[r2SCAN] BCoLiO3 in Cc, #9: formation energy = -2.06 eV/atom
[r2SCAN] Nb-Pd-Sn compound Nb4Pd5Sn5 in I-4, #82: formation energy = -0.30 eV/atom
[r2SCAN+rVV10] Be2N2OTi2 in R-3m, #166: magnetic moment per atom = 0.00 μB per atom
[r2SCAN] W4Re3B3 (tungsten rhenium boride) in P63mc, #186, ISPIN = 1: B0 = 356 GPa